formula, system, functional, remark, "change in adsorbate binding energy from the clean surface (positive = weakened, negative = strengthened) [eV]"
Ru(dmbd)(CO)3 adsorbed on Ru(0001) precovered with 5.0 O per nm², "1.59 nm² cell, dmbd: 2,3-dimethylbutadiene", r2SCAN+rVV10//rev-vdW-DF2, the same calculation in rev-vdW-DF2 missed its lab check on clean surfaces; a ligand is bound by another atom than usual; an adsorbed state may be short-lived, 0.88
Mo((CH3)3CN)2(N(CH3)2)2 adsorbed on Mo(110) precovered with 3.4 N(CH3)2 per nm², 1.75 nm² of surface per periodic cell, r2SCAN+rVV10//rev-vdW-DF2, the same calculation in rev-vdW-DF2 missed its lab check on clean surfaces; it binds differently on the clean surface, 4.59